According to LDA, CoRh2Au in #119 has a density of electronic states g(E) within roughly 0.2 eV on either side of the Fermi level of 1.887 states/eV per atom, a mean magnitude of the group velocity on the Fermi surface of 2.104 10⁵ m/s, a spin polarisation near the Fermi level of -11.84 % and a maximum local spin moment of 1.825 μB.